Simulation summary

crystal & space group & system & theory & remark & spin density integrated over the atom's Voronoi cell [electrons] \\
\hline
HfO2 & Pca21 & pair made of F incorporated on the O sublattice and C incorporated on the O sublattice (FO–CO), charge 0, spin 1/2, on the O site with 3 Hf at a mean 2.10 Å and the O site with 4 Hf at a mean 2.18 Å, about C1 symmetry, nucleus: Hf with 6 O at 2.04 to 2.29 Å and 1 C at 2.23 Å, 2.23 Å from the atom with the most spin & DD-PBE0 on HSE06 geometries & this charge is never the stable one; the electron may be partly the host's own & 0.051 \\
4H-SiC & - & pair made of Cl incorporated on the C sublattice and B incorporated on the Si sublattice (ClC–BSi), 4H polytype, charge +1, spin 1/2, on the hexagonal site of C and the quasi-cubic site of Si, about C1 symmetry, nucleus: Cl with 3 Si at 2.20 to 2.48 Å and 1 B at 2.36 Å, part of the defect, 2.48 Å from the atom with the most spin & r²SCAN on HSE06 geometries & - & 0.019 \\